Relaxed structures from a DFT study of the aqueous cleavage of the Ge-Si bond of Ge(SiH3)2(OH)-SiH3 (a cluster model of SiGe) by water (helped by NH3); 3 further explicit waters

They can include metastable forms and fragments. Learned potentials proposed many of the starting structures.

The reactants' complex (1 Ge, 21 H, 1 N, 5 O and 3 Si atoms, singlet), relaxed in B3LYP-D4 in a continuum of water:
31
pbc="F F F"
O 0.152 0.749 0.342
Ge -0.774 0.251 -1.179
Si 0.076 1.624 -2.958
Si -3.092 0.649 -0.689
Si -0.267 -2.077 -1.445
O 0.623 -3.004 2.335
N -0.082 3.411 0.721
O 3.039 -2.455 1.166
O 2.849 0.17 0.181
O -0.666 -0.614 2.505
H 0.067 1.751 0.506
H -0.592 1.265 -4.236
H 1.541 1.422 -3.099
H -0.187 3.055 -2.658
H -3.324 2.099 -0.464
H -3.469 -0.095 0.542
H -3.945 0.19 -1.815
H 1.202 -2.289 -1.461
H -0.843 -2.539 -2.734
H -0.864 -2.868 -0.339
H 0.115 -2.153 2.388
H 0.11 -3.563 1.732
H 0.703 3.919 0.308
H -0.931 3.769 0.276
H -0.127 3.687 1.705
H 2.175 -2.668 1.603
H 3.701 -2.539 1.868
H 1.888 0.381 0.243
H 2.925 -0.744 0.534
H -0.377 -0.084 1.712
H -1.627 -0.699 2.41

The products' complex (1 Ge, 21 H, 1 N, 5 O and 3 Si atoms, singlet), relaxed in B3LYP-D4 in a continuum of water:
31
pbc="F F F"
O 1.099 1.3 1.396
Ge 0.948 -0.178 0.325
Si 1.329 -2.158 1.63
Si 2.297 0.38 -1.594
Si -0.623 -2.59 -2.531
O 0.532 3.61 0.022
N -1.386 1.794 -1.762
O -0.808 -0.282 -0.139
O -0.51 0.911 3.59
O -2.405 -0.286 2.026
H -1.225 -1.364 -3.103
H 2.657 -2.067 2.286
H 1.294 -3.349 0.746
H 0.269 -2.272 2.662
H 3.214 -0.744 -1.904
H 3.091 1.595 -1.286
H 1.418 0.637 -2.76
H -0.519 -3.62 -3.597
H 0.741 -2.299 -2.027
H -1.464 -3.117 -1.432
H 0.71 2.804 0.567
H -0.064 4.147 0.563
H -0.832 2.561 -1.365
H 0.568 1.195 2.225
H -1.094 1.678 -2.735
H -1.067 0.467 -0.779
H -2.362 2.098 -1.776
H -1.856 -0.325 1.195
H -1.229 0.424 3.112
H -0.124 0.261 4.197
H -2.597 -1.21 2.246

An intermediate (1 Ge, 21 H, 1 N, 5 O and 3 Si atoms, singlet), relaxed in B3LYP-D4 in a continuum of water:
31
pbc="F F F"
O 1.35 0.068 3.022
Ge 0.157 -0.079 1.505
Si -1.225 -1.93 2.102
Si 1.834 -0.524 -0.136
Si -0.858 2.079 1.433
O 2.967 2.196 2.606
N -0.724 1.238 -2.522
O -1.298 -0.271 -0.495
O -1.068 -2.377 -2.003
O 0.242 -1.066 -4.008
H 0.852 0.19 3.844
H -0.968 -3.076 1.191
H -2.663 -1.566 2.007
H -0.96 -2.388 3.495
H 1.63 -1.861 -0.749
H 3.187 -0.5 0.48
H 1.804 0.495 -1.218
H -0.452 2.801 0.198
H -2.341 1.967 1.443
H -0.457 2.917 2.599
H 2.369 1.425 2.799
H 2.419 2.977 2.773
H -0.03 1.953 -2.287
H -1.541 1.694 -2.936
H -0.316 0.57 -3.205
H -1.01 0.652 -1.619
H -2.227 -0.165 -0.242
H -0.527 -3.023 -1.526
H -1.172 -1.592 -1.363
H 1.197 -1.181 -3.892
H -0.171 -1.621 -3.296

An intermediate (1 Ge, 21 H, 1 N, 5 O and 3 Si atoms, singlet), relaxed in B3LYP-D4 in a continuum of water:
31
pbc="F F F"
O 0.543 0.575 0.948
Ge 1.213 0.779 -0.727
Si 0.43 2.839 -1.707
Si 3.53 0.179 -0.532
Si -2.16 2.506 1.209
O 1.18 -3.118 -0.802
N 0.17 -2.116 1.675
O 0.357 -0.624 -1.599
O -2.595 -2.451 1.105
O -2.287 -0.415 -0.689
H -0.339 1.053 1.026
H -0.922 2.632 -2.277
H 0.411 3.899 -0.671
H 1.37 3.225 -2.791
H 4.086 -0.055 -1.888
H 3.628 -1.062 0.276
H 4.271 1.278 0.133
H -3.334 2.309 2.161
H -2.87 3.371 0.176
H -1.463 3.625 1.969
H 2.143 -3.169 -0.901
H 0.93 -2.238 -1.176
H 0.542 -2.408 2.583
H 0.64 -2.631 0.902
H 0.332 -1.094 1.518
H 0.395 -0.54 -2.566
H -0.856 -2.302 1.622
H -3.236 -2.166 1.775
H -2.557 -1.706 0.45
H -1.394 -0.562 -1.077
H -2.158 0.387 -0.128
